Computed values

Q: What does PBEsol give for perovskite SrTiO3 with 1 Ba for Sr in 8 formula units (stress-free, space group R3, pseudocubic axes a ≤ b ≤ c) (remark: not checked against measurements; functionals disagree on how polar it is; its symmetry isn't settled; omits the quantum motion that keeps real SrTiO3 non-polar; includes local shifts around the defects)?
A: The average polar displacement of Ti along a is 0.057 angstrom, the mean polar off-centring of titanium along the b axis is 0.057 angstrom and the average polar displacement of Ti along c is 0.057 angstrom.

Task: estimate the PBEsol result for anatase TiO2:N,F (1 N and 1 F at O sites, 8-formula-unit cell) (lowest arrangement found, stress-free, space group Cmm2, the ideal anatase cell's axes a ≤ b) (remark: not checked against measurements; includes local shifts around the defects).
Answer: average polar displacement of Ti along a 0.000 angstrom, mean polar off-centring of titanium along the b axis 0.000 angstrom, average polar displacement of Ti along c 0.023 angstrom and ionic polarization calculated from formal charges 3.9 μC/cm²

Task: estimate the LDA result for rutile TiO2 with 1 Mg for Ti and 1 O vacancy in 8 formula units (lowest arrangement found, (110) film at +2% biaxial strain, space group P1, the ideal rutile cell's axes a ≤ b) (remark: not checked against measurements; for one orientation of the dopants; undoped rutile TiO2 comes out much too soft; includes local shifts around the defects).
Answer: average polar displacement of Ti along a 0.022 angstrom, mean polar off-centring of titanium along the b axis 0.039 angstrom and average polar displacement of Ti along c 0.095 angstrom

Q: What does r2SCAN+rVV10 give for rutile TiO2 with 2 Ti replaced by Ga and 1 oxygen vacancy in a supercell of 12 formula units (lowest arrangement found, stress-free, space group Pmm2, the ideal rutile cell's axes a ≤ b) (remark: not checked against measurements; undoped rutile TiO2 comes out much too soft; includes local shifts around the defects)?
A: The average polar displacement of Ti along a is 0.005 angstrom, the mean polar off-centring of titanium along the b axis is 0.005 angstrom and the average polar displacement of Ti along c is 0.000 angstrom.

Task: estimate the r2SCAN+rVV10 result for anatase TiO2 with 4 Ta for Ti and 1 Ti vacancy in 12 formula units (lowest arrangement found, stress-free, space group P1, the ideal anatase cell's axes a ≤ b) (remark: not checked against measurements; includes local shifts around the defects).
Answer: average polar displacement of Ti along a 0.016 angstrom, mean polar off-centring of titanium along the b axis 0.008 angstrom, average polar displacement of Ti along c 0.034 angstrom and ionic polarization calculated from formal charges 1.0 μC/cm²

Task: estimate the LDA result for a perovskite cell of 4 SrTiO3 units with 1 of its titanium atoms replaced by zirconium ((001) layer biaxially strained by +2%, P1 space group, pseudocubic a axis no longer than b) (remark: not checked against measurements; for one orientation of the dopants; omits the quantum motion that keeps real SrTiO3 non-polar; includes local shifts around the defects).
Answer: average polar displacement of Ti along a 0.110 angstrom, mean polar off-centring of titanium along the b axis 0.110 angstrom and average polar displacement of Ti along c 0.038 angstrom

Task: estimate the PBEsol result for perovskite SrTiO3 with 1 Al for Ti and 1 F for O in 4 formula units (lowest arrangement found, stress-free, space group P4, pseudocubic axes a ≤ b ≤ c) (remark: not checked against measurements; omits the quantum motion that keeps real SrTiO3 non-polar; includes local shifts around the defects).
Answer: average polar displacement of Ti along a 0.000 angstrom, mean polar off-centring of titanium along the b axis 0.000 angstrom and average polar displacement of Ti along c 0.106 angstrom

Task: estimate the r2SCAN+rVV10 result for rutile TiO2 with 2 Al for Ti and 1 O vacancy in 8 formula units (lowest arrangement found, (100) film at 0% biaxial strain, space group Cm, the ideal rutile cell's axes) (remark: not checked against measurements; undoped rutile TiO2 comes out much too soft; includes local shifts around the defects).
Answer: average polar displacement of Ti along a 0.038 angstrom, mean polar off-centring of titanium along the b axis 0.038 angstrom, average polar displacement of Ti along c 0.042 angstrom and ionic polarization calculated from formal charges 12.4 μC/cm²

Task: estimate the PBEsol result for rutile TiO2 with 2 Ti replaced by Al and 1 oxygen vacancy in a supercell of 16 formula units (lowest-energy ordering sampled, (101) thin film, 50% of the misfit with IrO2 accommodated elastically, P1 structure, undistorted rutile axes) (remark: not checked against measurements; the rutile cell can't hold a distortion that may lower it; functionals give different space groups; for one orientation of the dopants; undoped rutile TiO2 comes out much too soft; includes local shifts around the defects).
Answer: average polar displacement of Ti along a 0.036 angstrom, mean polar off-centring of titanium along the b axis 0.035 angstrom and average polar displacement of Ti along c 0.029 angstrom

Task: estimate the PBEsol result for anatase TiO2:Ga,W (2 Ga and 1 W at Ti sites, 8-formula-unit cell) (most stable configuration found, fully relaxed cell, Cm symmetry, parent anatase axes a ≤ b) (remark: not checked against measurements; includes local shifts around the defects).
Answer: average polar displacement of Ti along a 0.000 angstrom, mean polar off-centring of titanium along the b axis 0.008 angstrom, average polar displacement of Ti along c 0.026 angstrom and ionic polarization calculated from formal charges 2.3 μC/cm²